the aqueous cleavage of the Si-Si bond of SiF2-Si on an edge of a ten-atom cage cut from silicon and capped with H, as on a (100) face (a cluster model of silicon) by water (helped by H3PO4), 3 further explicit waters, etchant at 1 mol/L, an alternative to the lowest path found, associative path / ωB97M-V/SMD//B3LYP-D4 (remark: this method missed its lab check) / Gibbs free energy of activation ΔG‡ at 25 °C for the greatest climb from the reactants or any previously reached minimum: 79.4 kJ/mol
cleavage of the Si–O bond by aqueous F⁻ in the Si(OSiH3)(OH)2-OSiH3 cluster model of SiO2, without additional explicit water molecules, etchant 1 mol L⁻¹, associative route / ωB97M-V/SMD//B3LYP-D4 (remark: this method missed its lab check; with so few waters the barrier may be far off) / Gibbs free energy of activation ΔG‡ at 25 °C for the greatest climb from the reactants or any previously reached minimum: 43.1 kJ/mol / log10 of the reaction rate per bond in 1/s from the Eyring equation at 25 °C with 1 M etchant: 5.2
bond-cleaving attack of HF, accompanied by HCl, on the Si–N bond of the Si3N4 cluster model Si(NH2)(OH)2-NH2 in water, extra explicit H2O: 3, etchant: 1 mol/L, preassociated, mechanism: associative / ωB97M-V/C-PCM//B3LYP-D4 (remark: this method missed its lab check; ωB97M-V's Si-N barriers are far below those from measured etch rates) / Gibbs free energy of activation ΔG‡ at 25 °C for the greatest climb from the reactants or any previously reached minimum: 41.3 kJ/mol / log10 of the pseudo-first-order Eyring rate constant per bond in s⁻¹ at 25 °C and 1 mol/L preassociated etchant: 5.5
attack of aqueous F⁻, accompanied by NH4⁺, that breaks the Si–Si bond of the Si cluster model SiH2(OH)-SiH3, extra explicit H2O: 3, etchant: 1 mol/L, preassociated, mechanism: associative / LC-ωPBE-D3(BJ)/SMD//B3LYP-D4 (remark: this method missed its lab check) / Gibbs free energy of activation ΔG‡ at 25 °C for the greatest climb from the reactants or any previously reached minimum: 75.8 kJ/mol / log10 of the pseudo-first-order Eyring rate constant per bond in s⁻¹ at 25 °C and 1 mol/L preassociated etchant: -0.5
Sn–N bond cleavage in Sn(OH)3-NHSn(OH)3 (a cluster model of an oxidized tin nitride surface) by OH⁻ in aqueous solution, reactants plus 3 explicit H2O, etchant conc. 1 M, hydrolysis route / ωB97M-V/C-PCM//B3LYP-D4 (remark: this method missed its lab check; the metal has fewer neighbors than in many solids, so may react far more easily than its film; the metal may hold too few waters; ωB97M-V's barriers on metals are below measured ones; forms with a further bridge, which can be much lower, were left out) / Gibbs free energy of activation ΔG‡ at 25 °C for the greatest climb from the reactants or any previously reached minimum: 59.9 kJ/mol / log10 of the reaction rate per bond in 1/s from the Eyring equation at 25 °C with 1 M etchant: 2.3
the aqueous cleavage of the Si-O bond of Si(OSiH3)(CH3)2-OSiH3 (a cluster model of a low-k organosilicate) by water (helped by NH3), 3 further explicit waters, etchant at 1 mol/L, associative path / ωB97M-V/SMD//B3LYP-D4 (remark: this method missed its lab check) / Gibbs free energy of activation ΔG‡ at 25 °C for the greatest climb from the reactants or any previously reached minimum: 87.5 kJ/mol / log10 of the reaction rate per bond in 1/s from the Eyring equation at 25 °C with 1 M etchant: -2.5 / log10 k_Eyring (second order, per bond, k in L mol⁻¹ s⁻¹, dilute limit, 25 °C): -2.5
the aqueous cleavage of the Mo-O bond of MoO2(OH)-OMoO2OH (a cluster model of MoO3) by H3PO4, 3 further explicit waters, etchant at 1 mol/L, a path on which the metal first binds the new group / ωB97M-V/SMD//B3LYP-D4 (remark: this method missed its lab check; the metal has fewer neighbors than in many solids, so may react far more easily than its film; the metal may hold too few waters; ωB97M-V's barriers on metals are below measured ones; forms with a further bridge, which can be much lower, were left out) / Gibbs free energy of activation ΔG‡ at 25 °C for the greatest climb from the reactants or any previously reached minimum: 35.7 kJ/mol / log10 of the reaction rate per bond in 1/s from the Eyring equation at 25 °C with 1 M etchant: 6.5
aqueous cleavage of the Si-H bond of SiH2(CH3)-H (a cluster model of hydrogen-rich SiC or SiCO) by HF, 1 M etchant, +3 explicit H2O, direct reaction, no adduct formed / r2SCAN-D4/SMD//B3LYP-D4 (remark: this method missed its lab check) / Gibbs free energy of activation ΔG‡ at 25 °C for the greatest climb from the reactants or any previously reached minimum: 85.8 kJ/mol / log10 of the reaction rate per bond in 1/s from the Eyring equation at 25 °C with 1 M etchant: -2.2